Computed values

amorphous SiO2 with 4.1 OH per nm², C atom (bonded to 3 H and C; C-C 1.53 Å; one of 2 alike) of intact adsorbed Hf(NEtMe)4, coverage 0.69 per nm² / HSE06 ΔSCF on r2SCAN+rVV10 geometries (remark: its lab check passed, but had no case like this; one small patch, and a learned potential made the glass; the surface is metastable, as it has a lower form; at best metastable, as a reacted form is lower) / C 1s XPS binding energy referred to the vacuum level of the surface before adsorption and calibrated to a single measured peak: 290.40 eV
bare Ru(0001), C atom (bonded to 2 H, C and Si) of intact adsorbed Si(nPr)Cl3, coverage 0.99 per nm² / RPBE ΔSCF on r2SCAN+rVV10 geometries (remark: its lab check passed, but had no case like this; at best metastable, as a reacted form is lower) / C 1s core-level binding energy (CLBE, Fermi-level reference, aligned to one measured peak): 284.57 eV
bare (111)-oriented iridium surface, C atom (bonded to 3 H and N; one of 8 alike) of intact adsorbed Hf(NMe2)4, areal coverage of 0.98 per square nanometer / r2SCAN ΔSCF on r2SCAN+rVV10 geometries (remark: its lab check passed, but had no case like this) / C 1s core-level binding energy (CLBE, Fermi-level reference, aligned to one measured peak): 284.61 eV
bare Mo(110), C atom (in C5MoO5; bonded to O and Mo, and to 3 Mo of the surface; one of 3 alike) of the adsorbed product of the step Mo(CO)6 → Mo(CO)5* + CO*, coverage 0.89 per nm² / r2SCAN ΔSCF on r2SCAN+rVV10 geometries (remark: its lab check passed, but had no case like this; the product may have lower forms) / C 1s core-level binding energy (CLBE, Fermi-level reference, aligned to one measured peak): 284.57 eV
Si(100)-(2×1):H with H–Si–Si–H dimers, C atom (in C6H18N3Sn; bonded to 3 H and N; one of 6 alike) of the adsorbed product of the step Si-H* + Sn(NMe2)4 → Si-Sn(NMe2)3* + HNMe2, areal coverage of 0.85 per square nanometer / PBEsol ΔSCF on r2SCAN+rVV10 geometries (remark: its lab check passed, but had no case like this; the product may have lower forms) / C 1s XPS binding energy referred to the vacuum level of the surface before adsorption and calibrated to a single measured peak: 289.83 eV
hydroxylated m-HfO2(-111) slab with 2.3 singly coordinated and 2.3 bridge-bonded OH groups per nm² of surface, C atom (in CH3; bonded to 3 H, and to O of the surface) of reacted CH2 (turned into CH3 (with H from the slab, on O)), areal coverage of 0.76 per square nanometer / r2SCAN ΔSCF on r2SCAN+rVV10 geometries (remark: its lab check passed, but had no case like this; other products may be lower) / C 1s XPS binding energy referred to the vacuum level of the surface before adsorption and calibrated to a single measured peak: 290.96 eV
bare α-Al2O3(0001), C atom (in C3H9OSi; bonded to 3 H and O) of reacted SiMe3(OMe) (split into C3H9OSi (on Al and O) and CH3 (on Al)), coverage 0.73 per nm² / r2SCAN ΔSCF on r2SCAN+rVV10 geometries (remark: its lab check passed, but had no case like this; other products may be lower) / C 1s XPS binding energy referred to the vacuum level of the surface before adsorption and calibrated to a single measured peak: 292.24 eV
(0001) surface of β-Si3N4 with NH2 and NH coverages of 6.0 and 6.0 nm⁻², C atom (in C6H18HfN3; bonded to 3 H and N; one of 6 alike) of the adsorbed product of the step N-H* + HfCp(NMe2)3 → N-Hf(NMe2)3* + CpH, areal coverage of 0.67 per square nanometer / r2SCAN ΔSCF on r2SCAN+rVV10 geometries (remark: its lab check passed, but had no case like this; the product may have lower forms) / C 1s XPS binding energy referred to the vacuum level of the surface before adsorption and calibrated to a single measured peak: 289.22 eV